DFT results

- a regular Si-O bond near the interface of amorphous SiO2 on amorphous InGaZnO4 (model 2), 2.1 Å into the amorphous SiO2 from interface 1, total charge 0, reaction: Si-O + HCl → Si-Cl + H-O: r²SCAN+rVV10 (remark: one path at one site in one model; may include a change elsewhere in the stack; not checked against measurements) energy of the initial state relative to the neutral site alone and HCl in the gas 0.54 eV, energy of the transition state relative to the neutral site alone and HCl in the gas 2.08 eV, energy of the final state relative to the neutral site alone and HCl in the gas 1.83 eV
- normal Si-Si bond near the interface between SiO<sub>2</sub> and Si<sub>0.75</sub>Ge<sub>0.25</sub>(001) strained to the Si lattice constant, 1.6 Å into the Si0.75Ge0.25 from interface 1, total charge 0, reaction: Si-Si + HCl → Si-Cl + H-Si: HSE06 (remark: one path at one site in one model; not checked against measurements) energy of the initial state relative to the neutral site alone and HCl in the gas 0.77 eV, energy of the final state relative to the neutral site alone and HCl in the gas 1.26 eV